DFT results

TcPt3O6 (Cmmm)
functional: HSE06
remark: without LO-TO splitting
highest zone-center phonon: 737 cm⁻¹

Ge2 Te7 Ti2 (C2/m)
functional: PET-OMat-S (machine-learned potential)
remark: without LO-TO splitting
highest zone-center phonon: 237 cm⁻¹

HfTiAg3 (P4mm)
functional: PET-OMat-S (machine-learned potential)
remark: without LO-TO splitting
highest zone-center phonon: 236 cm⁻¹

C14H16Ag2N6O8 (P-1), at 4 GPa
functional: rVV10
remark: without LO-TO splitting
highest zone-center phonon: 3174 cm⁻¹

C10H10I4N2Pt (C2/m)
functional: r2SCAN+D3(BJ)
remark: without LO-TO splitting
highest zone-center phonon: 3251 cm⁻¹

IrSnSe4 (P2/m)
functional: rVV10
remark: without LO-TO splitting
highest zone-center phonon: 203 cm⁻¹

Cd5 Sc4 Ta1 (P4/mmm)
functional: HSE06
remark: without LO-TO splitting
highest zone-center phonon: 201 cm⁻¹

Mn2CuGa (P4/mmm)
functional: PET-OMat-S (machine-learned potential)
remark: without LO-TO splitting
highest zone-center phonon: 271 cm⁻¹